First-principles data

According to DD-r²SCAN, a Mo_Hf center in monoclinic HfO2 [No. 14] (total spin moment of 2 μB in the 0 charge state and 3 μB in the -1 charge state) (remark: the host also self-traps holes; such values missed their lab check) has a vertical emission energy for radiative hole capture at charge state -1 of 2.92 eV and a Franck-Condon photoionization energy for hole release from charge 0 of 5.75 eV.
At the r2SCAN level, a Vac_O center in α-quartz SiO2 [No. 154] (total spin moment of 0 μB in the +2 charge state and 1 μB in the +1 charge state) (remark: one charge is never the lowest (negative U); such energies were too low in their lab check) shows an Eem^vert (e⁻ capture, initial q = +2) of 1.53 eV, a vertical photoionization energy for electron emission from charge state +1 of 6.45 eV, a vertical emission energy for radiative hole capture at charge state +1 of 0.15 eV and a Franck-Condon photoionization energy for hole release from charge +2 of 5.08 eV.
According to HISS, a Pt_i center in β-Si3N4 (total spin moment of 1 μB in the -1 charge state and 0 μB in the -2 charge state) (remark: one charge is never the lowest (negative U); such values missed their lab check) has an Eem^vert (e⁻ capture, initial q = -1) of 0.86 eV, a vertical photoionization energy for electron emission from charge state -2 of 2.80 eV, a vertical emission energy for radiative hole capture at charge state -2 of 3.83 eV and a Franck-Condon photoionization energy for hole release from charge -1 of 5.76 eV.
According to HSE06, a C_O center in beta-Ga2O3 (at the O site with 3 Ga neighbors (average distance 1.87 Å), spin moment 1 μB in the +1 charge state and 0 μB in the 0 charge state) (remark: one charge is never the lowest (negative U); such energies were too low in their lab check) has an Eem^vert (e⁻ capture, initial q = +1) of 0.82 eV and a vertical photoionization energy for electron emission from charge state 0 of 3.55 eV.